Calculated properties

| formula | case | theory | remark | result |
|---|---|---|---|---|
| gaseous TaEtCl | name: chloro(ethyl)tantalum | ωB97M-V//ωB97X-D3(BJ) | not checked against measurements; a ground state's spin is unsure | vertical ionization energy 7.34 eV; adiabatic ionization potential with rearrangement of the cation 7.03 eV; vertical EA 0.73 eV; EA_ad 0.76 eV; anion vertical detachment energy 1.36 eV |
| gaseous SnCl2Br2 | name: dibromodichlorotin | CCSD(T)//ωB97X-D3(BJ) | not checked against measurements | vertical ionization energy 11.21 eV; ionization energy (adiabatic) 10.60 eV; vertical EA 1.41 eV; EA_ad 2.50 eV; anion vertical detachment energy 3.54 eV |
| gaseous GeCl3(NEtMe) | name: trichloro(ethylmethylamino)germane | B2GP-PLYP-D3(BJ)//ωB97X-D3(BJ) | not checked against measurements | vertical ionization energy 8.99 eV; EA_ad 1.29 eV; anion vertical detachment energy 3.02 eV |
| gaseous IrH(CO)3 | name: tricarbonylhydridoiridium | PBE0-D3(BJ)//ωB97X-D3(BJ) | not checked against measurements | vertical ionization energy 8.67 eV; ionization energy (adiabatic) 8.60 eV; vertical EA 1.30 eV; EA_ad 1.51 eV; anion vertical detachment energy 1.57 eV |
| gaseous AsH2(OH) | name: hydroxyarsine | PBE0-D3(BJ)//ωB97X-D3(BJ) | not checked against measurements | vertical ionization energy 10.40 eV; ionization energy (adiabatic) 9.36 eV |
| gaseous Nb(NtBu)(NEt2)3 | name: (tert-butylimido)tris(diethylamido)niobium (TBTDEN) | B2GP-PLYP-D3(BJ)//ωB97X-D3(BJ) | not checked against measurements | vertical ionization energy 7.03 eV; ionization energy (adiabatic) 6.64 eV; EA_ad -0.28 eV; anion vertical detachment energy 0.43 eV |
| gaseous Zn(OSiMe3)2 | name: bis(trimethylsiloxo)zinc | B2GP-PLYP-D3(BJ)//ωB97X-D3(BJ) | not checked against measurements | vertical ionization energy 9.94 eV; ionization energy (adiabatic) 8.94 eV; EA_ad 0.71 eV; anion vertical detachment energy 2.27 eV |
| gaseous SO | name: sulfur monoxide | CCSD(T)//ωB97X-D3(BJ) | not checked against measurements | vertical ionization energy 10.31 eV; ionization energy (adiabatic) 10.26 eV; vertical EA 0.89 eV; anion vertical detachment energy 1.21 eV |
| gaseous LaOCl | name: chlorooxolanthanum | PBE0-D3(BJ)//ωB97X-D3(BJ) | not checked against measurements | vertical ionization energy 8.98 eV; ionization energy (adiabatic) 8.82 eV; vertical EA 1.01 eV; EA_ad 1.00 eV; anion vertical detachment energy 1.13 eV |
| gaseous GeH(NMe2) | name: (dimethylamido)hydridogermanium | CCSD(T)//ωB97X-D3(BJ) | not checked against measurements | vertical ionization energy 8.70 eV; ionization energy (adiabatic) 8.33 eV; EA_ad 0.23 eV; anion vertical detachment energy 0.49 eV |
| gaseous LaH(OMe)2 | name: hydridodimethoxolanthanum | r2SCAN-D4//ωB97X-D3(BJ) | not checked against measurements | vertical ionization energy 7.73 eV; adiabatic ionization potential with rearrangement of the cation 6.84 eV; vertical EA 0.51 eV; EA_ad 0.57 eV; anion vertical detachment energy 0.65 eV |
| gaseous ZrF3(NH2) | name: amidotrifluorozirconium | r2SCAN-D4//ωB97X-D3(BJ) | not checked against measurements | vertical ionization energy 10.33 eV; ionization energy (adiabatic) 9.64 eV; EA_ad 0.24 eV; anion vertical detachment energy 1.50 eV |